Calculated properties

[Stillinger-Weber (force field)] trigonal Zn2Hg2SeTe3 [P3m1, #156], biaxial ε∥ = -0.8%, (10-10) plane: energy relative to the unstrained cell = 0.893 meV/atom, mean in-plane stress, positive in tension = -0.606 GPa
[r²SCAN] tetragonal RbKLi2Se2 [P4mm, #99], biaxial ε∥ = +1.5%, (110) plane: energy relative to the unstrained cell = 1.926 meV/atom, mean in-plane stress, positive in tension = 0.773 GPa
[r²SCAN] K3InBr4 [I4/mmm], +1.2% biaxial strain in the (001) plane: energy relative to the unstrained cell = 1.328 meV/atom, mean in-plane stress, positive in tension = 0.472 GPa
[PET-OMat-S (machine-learned potential)] orthorhombic Pd2B [Pnnm, #58], uniaxial strain ε = +2% along [001]: energy relative to the unstrained cell = 2.530 meV/atom, uniaxial stress, positive in tension = 3.057 GPa